Calculated properties

Q: What does DD-PBE0 on HSE06 geometries give for a pair made of substitutional zirconium on the hafnium site and substitutional carbon on the oxygen site in baddeleyite-type HfO₂ (charge +1, spin 1/2, on the O site with 3 Hf at a mean 2.08 Å, about C1 symmetry, nucleus: Hf with 7 O at 2.04 to 2.24 Å, 3.14 Å from the atom with the most spin) (remark: the isotropic part lacks core polarization)?
A: The ¹⁷⁷Hf Fermi contact hyperfine interaction is 27.9 MHz and the axial part (A∥ − A_iso)/2 of the ¹⁷⁷Hf hyperfine tensor is 1.90 MHz.

Task: estimate the HSE06 on r2SCAN geometries result for an O atom (neighbours Ga at 1.88 Å (which has 4 O), Ga at 1.92 Å (3 O), Ga at 2.01 Å (5 O); 2.69 Å from the defect) at an O vacancy holding one H (charge -1; as H on metal; the missing O was bonded to 2 In and 1 Ga; nearest metals In at 1.9 Å, In at 1.9 Å, Ga at 1.9 Å, In at 3.3 Å and Ga at 3.5 Å) in non-crystalline In-Ga oxide of metal composition In:Ga = 1:2 (remark: such values missed their lab check; a learned potential made the glass; metals trap two of the electrons, and in HSE06 such forms are almost never as stable as charge +1).
Answer: C_Q(¹⁷O) 2.98 MHz and asymmetry parameter of the nuclear quadrupole interaction 0.23

Task: estimate the PBEsol ΔSCF on r2SCAN+rVV10 geometries result for a Cl atom (in Cl2HO3Si; bonded to Si; one of 2 alike) of the adsorbed product of the step O-SiHCl2* + O3 → O-SiCl2(OOOH)* (earlier: SiHCl3 binds at O-H and loses Cl as HCl) on α-cristobalite SiO₂ (101) with silanol number αOH = 4.9 nm⁻² (single silanols) (surface coverage 0.61 nm⁻²) (remark: not checked against measurements; the product may have lower forms).
Answer: Cl 2p3/2 BE shift (reference: Cl attached to Si in SiHCl₃ vapor) -0.58 eV

Q: What does DFT (r2SCAN) give for substitutional osmium on the titanium site in rutile TiO₂ (spin-polarized, total moment 1 μB at charge state +3 and 2 μB at charge state +2) (remark: depends on the cell's size; such barriers missed their lab check, and real ones can be far lower)?
A: The Marcus barrier for electron capture in charge state +3 is 0.27 eV.

Task: estimate the ωB97X-D3(BJ) result for the gas-phase oxidative addition MoCp2 + N2H4 → Mo(NH2)2Cp2.
Answer: Mo Hirshfeld charge (first reactant) 0.36 e, length of the reacting N–N bond in the second reactant 1.42 Å, N-N Mayer bond order (reacting bond, second reactant) 1.08 and Hirshfeld stockholder charge on the N atom where the second reactant reacts -0.23 e

Q: What does DFT (r2SCAN) give for the (100) surface of BeTe [F-43m] (19.8 Å slab, with a stepped cut in a cell of 5.66 × 5.66 Å) (remark: the clean faces are a reconstruction, which may need heat to form; may depend on the slab's thickness; may be a surface state)?
A: The binding energy of the highest occupied state relative to the vacuum level is 5.37 eV.

Task: estimate the hybrid DFT (HSE06) result for a pair made of substitutional zirconium on the aluminum site and substitutional yttrium on the aluminum site in α-Al₂O₃ [R3̄c, no. 167] (ground-state configuration in each charge state) (remark: the supercell may bias an open shell's anisotropy; not checked against measurements).
Answer: dE_f/dε for biaxial strain in the (001) plane, tension positive, q = 0 -802 meV/% and dE_f/dε (uniaxial stress ∥ [100], tensile ε > 0, q = 0) -281 meV/%

Task: estimate the rev-vdW-DF2 result for the reaction IrH(PF3)4* → IrH(PF3)3* + PF3* on Ir(111) precovered with 5.0 O per nm² (1.61 nm² cell) (remark: this method missed its lab check on clean surfaces' barriers; any barrier to entering the layer is left out; the saddle is mainly another motion than the bond's breaking).
Answer: transition-state energy relative to the gas-phase reactant 0.21 eV